Simulation summary

Compound  Case  Theory  Remark  Result
an isolated pair of neutral F and Ti atoms  lowest electronic state found, spin-unrestricted  scalar-relativistic MP2  unlike r2SCAN's  net number of unpaired spins (1 Å apart) 1; net number of unpaired spins (1.4 Å apart) 1; net number of unpaired spins (1.5 Å apart) 1
neutral K atom interacting with a neutral Re atom in vacuum  for the lowest-energy unrestricted determinant found  scalar-relativistic MP2  less sure, as one determinant describes the pair poorly; unlike r2SCAN's  net number of unpaired spins (2.6 Å apart) 6; net number of unpaired spins (2.8 Å apart) 6
neutral Mn atom interacting with a neutral La atom in vacuum  for the lowest-energy unrestricted determinant found  scalar-relativistic MP2  less sure, as one determinant describes the pair poorly; unlike r2SCAN's  net number of unpaired spins (1.8 Å apart) 0.00; net number of unpaired spins (2 Å apart) 0.00
neutral Mg atom interacting with a neutral Rh atom in vacuum  for the lowest-energy unrestricted determinant found  scalar-relativistic ωB97M-V  unlike r2SCAN's  net number of unpaired spins (0.6 Å apart) 3
neutral Ti atom interacting with a neutral Lu atom in vacuum  for the lowest-energy unrestricted determinant found  scalar-relativistic r²SCAN  -  net number of unpaired spins (2.2 Å apart) 5
neutral Re atom interacting with a neutral Au atom in vacuum  for the lowest-energy unrestricted determinant found  scalar-relativistic PBE0  unlike r2SCAN's  net number of unpaired spins (1.4 Å apart) 0.00; net number of unpaired spins (1.5 Å apart) 0.00
neutral He atom interacting with a neutral Y atom in vacuum  for the lowest-energy unrestricted determinant found  scalar-relativistic MP2  unlike r2SCAN's  net number of unpaired spins (0.125 Å apart) 3; net number of unpaired spins (0.2 Å apart) 3; net number of unpaired spins (0.25 Å apart) 3; net number of unpaired spins (0.7 Å apart) 1; net number of unpaired spins (0.8 Å apart) 1; net number of unpaired spins (0.9 Å apart) 1
an isolated pair of neutral Au and Hg atoms  lowest electronic state found, spin-unrestricted  scalar-relativistic CCSD(T)  unlike r2SCAN's  net number of unpaired spins (0.45 Å apart) 3
neutral Ga atom interacting with a neutral Nb atom in vacuum  for the lowest-energy unrestricted determinant found  scalar-relativistic Hartree-Fock  unlike r2SCAN's  net number of unpaired spins (0.3 Å apart) 2; net number of unpaired spins (0.35 Å apart) 2; net number of unpaired spins (1.6 Å apart) 6; net number of unpaired spins (1.8 Å apart) 6
an isolated pair of neutral Y and Hg atoms  lowest electronic state found, spin-unrestricted  scalar-relativistic CCSD(T)  less sure, as one determinant describes the pair poorly; unlike r2SCAN's  net number of unpaired spins (2.2 Å apart) 1
neutral Si atom interacting with a neutral In atom in vacuum  for the lowest-energy unrestricted determinant found  scalar-relativistic r²SCAN  -  net number of unpaired spins (2 Å apart) 3; net number of unpaired spins (2.2 Å apart) 3
neutral Sr atom interacting with a neutral Tl atom in vacuum  for the lowest-energy unrestricted determinant found  scalar-relativistic LDA  unlike r2SCAN's  net number of unpaired spins (0.6 Å apart) 3; net number of unpaired spins (1.5 Å apart) 1; net number of unpaired spins (2.8 Å apart) 1
neutral Ga atom interacting with a neutral Ag atom in vacuum  for the lowest-energy unrestricted determinant found  scalar-relativistic CCSD(T)  unlike r2SCAN's  net number of unpaired spins (1.3 Å apart) 0.00
neutral Zn atom interacting with a neutral Hf atom in vacuum  for the lowest-energy unrestricted determinant found  scalar-relativistic CCSD(T)  less sure, as one determinant describes the pair poorly; unlike r2SCAN's  net number of unpaired spins (1.8 Å apart) 2; net number of unpaired spins (2 Å apart) 2
neutral C atom interacting with a neutral Hg atom in vacuum  for the lowest-energy unrestricted determinant found  scalar-relativistic r²SCAN  -  net number of unpaired spins (1.1 Å apart) 2; net number of unpaired spins (1.2 Å apart) 2; net number of unpaired spins (1.3 Å apart) 2; net number of unpaired spins (1.4 Å apart) 2; net number of unpaired spins (1.5 Å apart) 2; net number of unpaired spins (1.6 Å apart) 2
neutral Sr atom interacting with a neutral Hf atom in vacuum  for the lowest-energy unrestricted determinant found  scalar-relativistic Hartree-Fock  unlike r2SCAN's  net number of unpaired spins (1 Å apart) 2; net number of unpaired spins (1.2 Å apart) 4; net number of unpaired spins (2.4 Å apart) 2; net number of unpaired spins (2.6 Å apart) 2; net number of unpaired spins (2.8 Å apart) 2